DFT results

formula  symmetry  system  theory  remark  result
baddeleyite-type hafnium dioxide  -  Co interstitial (Co_i), charge +2, spin 1/2, about Ci symmetry, nucleus: Co with 4 O at 1.87 to 1.89 Å and 2 Hf at 2.53 Å, part of the defect and with the most spin  DD-PBE0 on HSE06 geometries  -  net spin on the atom (in its Voronoi cell) 1.003 electrons
4H-carborundum  -  C-Al pair (C_i–Al_Si), 4H polytype, charge 0, spin 1/2, on the quasi-cubic site of Si, about Cs symmetry, nucleus: C with 4 Si at 1.88 to 1.91 Å, 2.72 Å from the atom with the most spin, mean of 2 alike  r2SCAN on HSE06 geometries  -  net spin on the atom (in its Voronoi cell) 0.043 electrons
beta-trisilicon tetranitride  No. 176  Mn dopant on a Si site (Mn_Si), charge -1, spin 2, about Cs symmetry, nucleus: Si with 4 N at 1.70 to 1.74 Å, 2.99 Å from the atom with the most spin  HSE06  -  net spin on the atom (in its Voronoi cell) 0.006 electrons; net s spin on the atom (in its PAW sphere) 0.002 electrons; net p spin on the atom (in its PAW sphere) 0.003 electrons; net d spin on the atom (in its PAW sphere) 0.001 electrons
diamond cubic elemental silicon  No. 227  substitutional Pt (Pt_Si), charge -1, spin 1/2, about C1 symmetry, nucleus: Si with 4 Si at 2.34 to 2.36 Å, 3.86 Å from the atom with the most spin  r2SCAN on HSE06 geometries  not the lowest state that a search found; the ground state is unsure  net spin on the atom (in its Voronoi cell) 0.040 electrons
zinc-blende Si0.5Ge0.5  -  F-vacancy pair (F_i–v_Ge), an ordered alloy, charge -1, spin 1, about Cs symmetry, nucleus: Si with 4 Ge at 2.40 to 2.42 Å, 2.42 Å from the atom with the most spin, mean of 2 alike, the lower in isotropic coupling's size of 2 such  HSE06  -  net spin on the atom (in its Voronoi cell) 0.052 electrons; net s spin on the atom (in its PAW sphere) 0.003 electrons; net p spin on the atom (in its PAW sphere) 0.013 electrons; net d spin on the atom (in its PAW sphere) 0.003 electrons
rutile SnO2  P42/mnm  vacancy of Sn, charge -2, spin 1, about Ci symmetry, nucleus: Sn with 6 O at 1.96 to 2.10 Å, 3.83 Å from the atom with the most spin, mean of 2 alike  HSE06  this charge is never the stable one  net spin on the atom (in its Voronoi cell) 0.000 electrons
monoclinic zirconium oxide  No. 14  missing O atom (v_O), charge -1, spin 1/2, on the O site with 4 Zr at a mean 2.21 Å, about C1 symmetry, nucleus: Zr with 6 O at 2.10 to 2.29 Å, with the most spin  PBEsol on HSE06 geometries  -  net spin on the atom (in its Voronoi cell) 0.240 electrons
quartz (silicon(IV) oxide)  No. 154  Ag dopant on a Si site (Ag_Si), charge 0, spin 1/2, about C2 symmetry, nucleus: Si with 4 O at 1.60 to 1.62 Å, 3.6 Å from the atom with the most spin, mean of 2 alike  r2SCAN on HSE06 geometries  HSE06, which gave the structure, may spread the hole too far  net spin on the atom (in its Voronoi cell) 0.002 electrons
anatase titanium(IV) oxide  -  Cu dopant on a Ti site (Cu_Ti), charge -2, spin 1/2, about C2v symmetry, nucleus: Ti with 6 O at 1.83 to 2.02 Å, 2.99 Å from the atom with the most spin, mean of 4 alike  PBEsol on HSE06 geometries  -  net spin on the atom (in its Voronoi cell) -0.001 electrons
zinc-blende gallium monophosphide  No. 216  vacancy-vacancy pair (v_P–v_Ga), charge +1, spin 1/2, about Cs symmetry, nucleus: P with 3 Ga at 2.31 to 2.34 Å, 3.6 Å from the atom with the most spin, mean of 2 alike  PBEsol on HSE06 geometries  -  net spin on the atom (in its Voronoi cell) 0.066 electrons
C (carbon)  No. 227  vacancy-vacancy pair (v_C–v_C), charge 0, spin 1, about C2 symmetry, nucleus: C with 4 C at 1.54 to 1.56 Å, 4.4 Å from the atom with the most spin, mean of 2 alike  r2SCAN on HSE06 geometries  the ground state is unsure; may be spin-contaminated  net spin on the atom (in its Voronoi cell) -0.021 electrons
antiferrodistortive strontium titanium oxide  -  Cu dopant on a Ti site (Cu_Ti), charge -2, spin 1/2, about C1 symmetry, nucleus: Ti with 6 O at 1.80 to 2.06 Å, 3.86 Å from the atom with the most spin  PBEsol on HSE06 geometries  some of the distortion may be the host's own  net spin on the atom (in its Voronoi cell) 0.005 electrons
hexagonal lanthanum(III) oxide  No. 164  O self-interstitial (O_i), charge -1, spin 1/2, about C2h symmetry, nucleus: La with 7 O at 2.35 to 2.72 Å, 4.82 Å from the atom with the most spin, mean of 2 alike  DD-PBE0 on HSE06 geometries  this charge is never the stable one  net spin on the atom (in its Voronoi cell) 0.006 electrons